First-principles data

SnGe4STe4 (space group R3m), +1.5% biaxial strain in the (11-20) plane, other dimensions held by rev-vdW-DF2 => mean nearest-neighbor separation 2.834 Å, shortest S–neighbor distance in the first coordination shell 2.754 Å, longest S bond length in the first coordination shell 3.143 Å